Simulation summary

Within DFT (PBEsol), cubic SrAg₂Y [Fm-3m] is found to have an elastic Debye temperature of 208.1 K.

orthorhombic BaZrAu₂Ga₂ [Amm2] was studied in HSE06 hybrid DFT, where its calculated band gap equals 0.00 eV.